amorphous InGaZnO4, O atom (bonded to 1 In and 2 Ga; 3.28 Å from the defect) at an O vacancy (charge +2; the missing O was bonded to 1 Ga and 3 Zn; nearest metals Zn at 2.1 Å, Zn at 2.1 Å, Ga at 2.1 Å, Zn at 2.3 Å and Ga at 3.1 Å)
functional: r²SCAN
remark: not checked against measurements; a learned potential made the glass; without the cell's charged background, about 0.2 eV higher per unit of positive charge; with the core hole its sign may differ
ΔE_B(O 1s, initial state) with respect to the pristine-film O average: 0.06 eV
change in the atom's initial-state O 1s binding energy on introducing the defect: 0.11 eV